DFT results

A neutral gallium-site vacancy (4-fold site) in SrRh$_4$Ga$_6$ (P$\bar{6}$m2, no. 187) (33-atom cell, from the pure elements) was studied in HSE06 (remark: doubtful: it includes the strain energy of another functional's geometry), where its formation energy E$_f$ equals 1.8 eV.